First-principles data

Formula  Space group  Case  Functional  Remark  Substitution energy [eV]
Sr2AuGe3  Fmmm  gallium-for-germanium substitution (site 2 of 2), 1 out of 12  r2SCAN+SOC  doubtful: it includes the strain energy of another functional's geometry  -0.06
AgCu2SbTe4  I-42m  bismuth-for-tellurium substitution, 1 out of 20  DFT (PBEsol)  -  0.72
Sb2SSe2  R3m  arsenic-for-sulfur substitution, 1 out of 7  r2SCAN+D3(BJ)-ATM+SOC  doubtful: it includes the strain energy of another functional's geometry  0.98
ZrPtGa  P-62c  hafnium-for-zirconium substitution, 1 out of 12  PET-OMat-S (machine-learned potential)  -  0.07
CuAu-ordered CuInS2  -  bromine-for-sulfur substitution, 1 out of 16  r2SCAN meta-GGA  -  1.26
Cu3PSe4  Pmn2_1  tin-for-copper substitution (site 1 of 2), 1 out of 12  DFT (PBEsol)  -  0.91
Cs2LiTlCl6  Fm-3m  sodium-for-lithium substitution, 1 out of 4  WC  -  0.17
α′-Ag3In  -  yttrium-for-silver substitution, 1 out of 24  PET-OMat-S (machine-learned potential)  -  -0.75
SrPt4Ge12  Im-3  gallium-for-germanium substitution, 1 out of 24  r2SCAN meta-GGA  -  0.01
Y5Ge3  P63/mcm  Cr substituting for Ge, 1 in 12  HSE06 hybrid DFT  doubtful: it includes the strain energy of another functional's geometry  3.47
PdNb2S6  C2/m  nitrogen-for-sulfur substitution (site 1 of 3), 1 out of 18  rVV10  -  2.21
NiGa5  I4/mcm  cobalt-for-nickel substitution, 1 out of 4  HSE06 hybrid DFT  doubtful  0.73